Computed values

We ran r2SCAN+rVV10 on the BiTlP2S6(100) surface (P21, monoclinic) and found that its surface energy is 0.28 J/m². When the Ga5Ca(11-20) surface (P6/mmm, hexagonal) is calculated with r2SCAN+rVV10, the surface energy is 0.55 J/m². When the (100) surface of SnSi15F64 (P-43m) is calculated with r2SCAN+rVV10, the surface energy is 0.12 J/m². We ran r2SCAN meta-GGA on the Al2NbTi3(01-11) surface (P-3m1, trigonal) and found that its surface energy is 2.31 J/m².